DFT results

## freestanding (0001)-oriented film of wurtzite AlN (P63mc, 7 cation layers thick), 2×2 lateral cell, 3 adsorbed OH⁻ on the positive polar face and 3 H⁺ on the negative one, 1 Ga on Al sites per 33 Å² in the first cation layer of the positive face
PBEsol on r²SCAN+rVV10 geometries results
remark: the same calculation in r2SCAN+rVV10 missed its lab check
segregation energy from the film's middle (negative if favorable): 0.040 eV per Ga

## tetragonal WSi2 (I4/mmm, #139), freestanding 1.14-nm-thick (110)-oriented thin film, 5-atomic-layer slab, ordered O adsorption on the top side at a coverage of 5.6 × 10¹⁴ atoms/cm², conduction along [1-10] at 300 K
r2SCAN meta-GGA results
remark: not checked against measurements
ballistic conductance per width: 4.83 G₀/nm
ballistic conductance per cross-sectional area: 0.329 ×10¹⁵ S/m²
ratio to the bulk's ballistic conductance per area: 2.51
ratio to the bulk's conductivity (at the same constant relaxation time): 0.923
ratio to the clean film's ballistic conductance (along the same crystal direction): 0.786